{"formula": "Sr5Ga5Si3H2", "sg": "R3m", "xc": "r2SCAN", "magnetic moment [μB/atom]": 0.0}
{"formula": "ScAl3C3", "sg": "P63/mmc", "xc": "r2SCAN", "magnetic moment [μB/atom]": 0.0}
{"formula": "Mo₃O₆(BO₃)₂", "sg": "P31m", "xc": "r2SCAN", "magnetic moment [μB/atom]": 0.0}
{"formula": "LiBa₂SbTe", "sg": "P6̄m2", "xc": "r2SCAN+rVV10", "magnetic moment [μB/atom]": 0.0}
{"formula": "Pb₂TeO₅", "sg": "C2/c", "xc": "HSE06", "magnetic moment [μB/atom]": 0.0}
{"formula": "NaPaO₃", "sg": "R3c", "xc": "r2SCAN+rVV10", "magnetic moment [μB/atom]": 0.0}
{"formula": "LuPt2Si", "sg": "P63/mmc", "xc": "PBEsol", "magnetic moment [μB/atom]": 0.0}
{"formula": "LiHfSe₂", "sg": "R3̄m", "xc": "r2SCAN+rVV10", "magnetic moment [μB/atom]": 0.0}
{"formula": "SrTa₂V₂O₁₁", "sg": "Cm", "xc": "r2SCAN", "magnetic moment [μB/atom]": 0.0}
{"formula": "K₃AgTi₂O₆", "sg": "Amm2", "xc": "r2SCAN", "magnetic moment [μB/atom]": 0.0}
{"formula": "Rb₂PtSb₂", "sg": "Cmcm", "xc": "r2SCAN+rVV10", "magnetic moment [μB/atom]": 0.0}
{"formula": "Ra₂SrHf₃O₉", "sg": "P2₁/c", "xc": "r2SCAN", "magnetic moment [μB/atom]": 0.0}
{"formula": "Ca₂Pd₂Cu", "sg": "Immm", "xc": "r2SCAN", "magnetic moment [μB/atom]": 0.0}
{"formula": "CuMg₂O₃", "sg": "C2/m", "xc": "r2SCAN", "magnetic moment [μB/atom]": 0.0}
{"formula": "BiCuSeCl₂", "sg": "Cmcm", "xc": "r2SCAN+D4", "magnetic moment [μB/atom]": 0.0}
{"formula": "Cd3ZnGe4O12", "sg": "R-3", "xc": "r2SCAN", "magnetic moment [μB/atom]": 0.0}
{"formula": "Lu₅YCu₄", "sg": "P4/mmm", "xc": "r2SCAN", "remark": "the magnetic order is undecided", "magnetic moment [μB/atom]": 0.0}
{"formula": "HTeO2F", "sg": "P212121", "xc": "r2SCAN+D4", "magnetic moment [μB/atom]": 0.0}
{"formula": "Zr₂Te₃Br", "sg": "R3m", "xc": "rev-vdW-DF2", "remark": "the magnetic order is undecided", "magnetic moment [μB/atom]": 0.1}
{"formula": "Sr₂PdH₃", "sg": "Immm", "xc": "r2SCAN", "magnetic moment [μB/atom]": 0.0}
{"formula": "Tl₂SrSe₂", "sg": "R3̄m", "xc": "r2SCAN+rVV10", "magnetic moment [μB/atom]": 0.0}
{"formula": "Y2FeN3", "sg": "Immm", "xc": "r2SCAN", "magnetic moment [μB/atom]": 0.0}
{"formula": "LiBaPt", "sg": "P6̄m2", "xc": "r2SCAN", "magnetic moment [μB/atom]": 0.0}
{"formula": "Na2S", "sg": "R3m", "xc": "r2SCAN+rVV10", "magnetic moment [μB/atom]": 0.0}
{"formula": "KAlF4", "sg": "Cmcm", "xc": "r2SCAN", "magnetic moment [μB/atom]": 0.0}
{"formula": "Na₂Ge₂Si₂O₇", "sg": "P3̄", "xc": "r2SCAN+rVV10", "magnetic moment [μB/atom]": 0.0}
{"formula": "Cs₂MgI₂Br₂", "sg": "I4/mmm", "xc": "r2SCAN+rVV10", "magnetic moment [μB/atom]": 0.0}
{"formula": "NaZn₂ScO₄", "sg": "R3m", "xc": "HSE06", "magnetic moment [μB/atom]": 0.0}
{"formula": "Fe₂Be", "sg": "I4/mmm", "xc": "r2SCAN", "magnetic moment [μB/atom]": 1.6}
{"formula": "BiHg2F5", "sg": "Amm2", "xc": "optB86b-vdW", "magnetic moment [μB/atom]": 0.0}
{"formula": "BiAlO₃", "sg": "Cmcm", "xc": "HSE06", "magnetic moment [μB/atom]": 0.0}
{"formula": "ThTe₂Br₂", "sg": "P1̄", "xc": "rev-vdW-DF2", "magnetic moment [μB/atom]": 0.0}